1. monoclinic Si2Te3 (space group No. 12), temperature: 900, bands: hse06, carriers: electrons, doping: 19: r2SCAN's bands fitted to HSE06's (with spin-orbit coupling) electronic band gap used (HSE06 hybrid functional, spin-orbit effects included) 2.40 eV